Simulation summary

Q: What does r²SCAN give for tetragonal ZrO2:Ge (P42/nmc, Ge at 6.25% of cations) (+2% biaxial strain relative to the polar phase's (001) plane, lowest-energy orientation for this phase, one Zr30Ge2O64 SQS cell) (remark: not checked against measurements; the tetragonal cell is distorted, and is tetragonal only on average)?
A: The pseudocubic lattice parameter, shortest axis is 5.068 angstrom, the intermediate edge length of the pseudocubic cell is 5.154 angstrom and the length of the longest pseudocubic cell edge is 5.425 angstrom.

Task: estimate the PBEsol result for tetragonal (P42/nmc) Hf0.5Zr0.5O2 with Ge on 6.25% of the cation sites and Ti on 6.25% of the cation sites (stress-free, one quasi-random Hf14Zr14Ge2Ti2O64 cell) (remark: not checked against measurements; the tetragonal cell is distorted, and is tetragonal only on average).
Answer: pseudocubic lattice parameter, shortest axis 5.031 angstrom, intermediate edge length of the pseudocubic cell 5.037 angstrom and length of the longest pseudocubic cell edge 5.205 angstrom